1. rhombohedral BeK₂GeCl₆ (R3, rhombohedral): DFT-PBEsol (remark: doubtful) volume 29 Å³/atom
2. tetragonal Al₄Mo₂Sc (101) surface (I4/mmm, tetragonal), 8.2-Å-thick slab: DFT-PBEsol density of states within about 0.2 eV of the Fermi level 0.647 states/eV per atom
3. trigonal Ta₂C (P3̄1m, trigonal): vdW-DF3-opt1 density of states within about 0.2 eV of the Fermi level 0.361 states/eV per atom
4. monoclinic AlCoLa (010) surface (P2₁/c, monoclinic), 8.8-Å-thick slab: HSE12 computed band gap 0.0 eV